Simulation summary

MnAuTe<sub>4</sub> in P2/m, monoclinic by r²SCAN+rVV10 → sizes of spin moments (with spin-orbit coupling, Mn) 4.08 μB, net spin moment (with spin-orbit coupling) 4.02 μB per formula unit
Rb<sub>3</sub>Pu<sub>3</sub>SnTe<sub>8</sub> in R-3m, rhombohedral by r²SCAN+rVV10 → calculated band gap with spin-orbit coupling 0.00 eV
CaGa<sub>4</sub> in I4/mmm, tetragonal by r2SCAN meta-GGA → plasma frequency 4.99 eV, rms Fermi velocity 10.5 ×10⁵ m/s, resistivity times mean free path 22.0 ×10⁻¹⁶ Ω m², lowest plasma frequency 2.94 eV, highest plasma frequency 5.75 eV, resistivity times mean free path along best axis 17.2 ×10⁻¹⁶ Ω m²
V<sub>4</sub>Al<sub>2</sub>CN in P-3m1, trigonal by r2SCAN meta-GGA → absorption of a small sphere in water (400 to 700 nm) 11 μm²/μm³, absorption of a small sphere in water (700 to 1350 nm) 6.9 μm²/μm³
SrMg<sub>2</sub>Bi<sub>2</sub> in P-3m1, trigonal by r²SCAN+rVV10 → bulk modulus 38 GPa
Mg<sub>2</sub>Ag<sub>3</sub>Ga<sub>4</sub> in C2/m, monoclinic by r2SCAN meta-GGA → states at the Fermi level 0.27 per eV per atom
Mg<sub>3</sub>Ir<sub>2</sub>PtIn<sub>3</sub> in P-62m, hexagonal by r2SCAN meta-GGA → states at the Fermi level per eV per atom of its element (Ir 5d) 0.55, states at the Fermi level per eV per atom of its element (Pt 5d) 0.16, states at the Fermi level per eV per atom of its element (In 5s) 0.096, states at the Fermi level per eV per atom of its element (In 5p) 0.46
GeV(BO3)2 in R-3 by r²SCAN+U → nearest neighbours (B–O) 1.38 Å, nearest neighbours (Ge–O) 1.90 Å, nearest neighbours (V–O) 2.17 Å